When Ti on Mo's site beside O on S's site in free-standing monolayer 2H-MoS2 is calculated with HSE06 (remark: such sites, shapes and spins missed their lab check), the nearest-neighbour O–Ti distance in charge state -1 is 1.95 Å, the net Bader charge of O in the -1 charge state is -1.13 e, the net spin magnetic moment (q = -2) is 0.0 Bohr magnetons, the nearest-neighbour Ti–O distance in charge state -2 is 2.00 Å, the net Bader charge of Ti in the -2 charge state is 1.78 e and the nearest-neighbour O–Ti distance in charge state -2 is 2.00 Å.